Compound; Symmetry; System; Functional; Remark; Result; observed
MnFeAs; P-62m; +2% biaxial strain in the (0001) plane; WC; -; magnetic moment 1.4 μB/atom; -
Bi2MnCd; P4/nmm; -; PW91; -; formation energy 0.2 eV/atom; -
Nb3Ca2CsO10; P4/mmm; -; PBE; -; lowest optical phonon at the zone centre (negative if imaginary) -132.6 cm⁻¹; -
lanthanum aluminium oxide; P-3m1; -; PBEsol; without LO-TO splitting; highest zone-center phonon 698 cm-1; -
InPdLu; P-62m; under biaxial strain of -1% in the (0001) plane; r2SCAN; -; "density of states within about 0.2 eV of the Fermi level 0.584 states/eV per atom; mean in-plane stress, positive in tension -1.498 GPa"; -
ZrAlN; P31m; -; MACE-MPA-0 (machine-learned potential); -; "shear modulus (Hill average) 51.04 GPa; Young's modulus (Hill average) 138.0 GPa; elastic constant C11 254.9 GPa; elastic constant C12 133.4 GPa; elastic constant C13 109.2 GPa; elastic constant C33 203.3 GPa"; -
Zn2CdMgS4; P3m1; -; mBJ; -; calculated smallest direct gap 3.360 eV; -
NbWAl10; P312; +1.5% biaxial strain in the (0001) plane; WC; -; calculated band gap 0.0 eV; -
HgMgSe2; R3m; -; LDA; -; volume 27 Å³/atom; -
L12 Pt3V; -; -; WC; -; "density of states within about 0.2 eV of the Fermi level 1.135 states/eV per atom; spin polarisation near the Fermi level 72.43 %; largest spin moment on one atom 1.424 μB"; Pt3V (phase not stated): ordered moment = 1 μB (for V, 1.7 K, atomically ordered)
V12AlSn3; Pmmm; +0.75% biaxial strain in the (100) plane; r2SCAN; -; "energy relative to the unstrained cell 0.867 meV/atom; mean in-plane stress, positive in tension 1.377 GPa"; -
MnNaAs; P4/nmm; +4.5% shear deformation between [110] and [001]; PBE; -; "mean distance to the nearest neighbour 2.694 Å; shortest distance from Na to its first shell of neighbours 3.036 Å; longest distance from Na to its first shell of neighbours 3.720 Å"; -
GaAl2BAs4; Cm; -; HSE06@PBE; -; calculated smallest direct gap 1.234 eV; -
Cd2SSe; P3m1; under biaxial strain of +0.5% in the (0001) plane; PBEsol; -; volume 27 Å³/atom; -
HgCd2MgS4; P1; P1 ordered phase, 56% dissimilar pairs; r2SCAN; doubtful: it includes the strain energy of another functional's geometry; formation energy -0.9 eV/atom; -
HfMoN2; P-3m1; -1.6% biaxial strain in the (10-10) plane; r2SCAN; -; "energy relative to the unstrained cell 11.77 meV/atom; mean in-plane stress, positive in tension -10.97 GPa"; -